Computed values

| compound | space group | system | functional | computed band-gap energy [eV] |
|---|---|---|---|---|
| Br₆Cu₂Sn | R-3 | - | TM | 0.5 |
| AuIr₂Mg₃Y₃(10-10) slab | P-62m | thickness t = 6.4 Å | HSE06 | 0.0 |
| V3Mo2Cr4 | P-3m1 | (10-10) surface, 3.6 Å film | PBEsol | 0.0 |
| As₂La₄STe(110) slab | Imma | thickness t = 12.2 Å | PBEsol | 0.0 |